diamond cubic silicon, germanium substitutional next to nitrogen in an interstitial position, charge 0, spin 1/2, about Cs symmetry, nucleus: Si with 1 N at 1.73 Å and 3 Si at 2.29 to 2.66 Å, with the most spin; PBEsol on HSE06 geometries (remark: the isotropic part lacks core polarization); ²⁹Si a_iso: -109 MHz; ²⁹Si anisotropic hyperfine parameter b (with A∥ = a + 2b): -34.8 MHz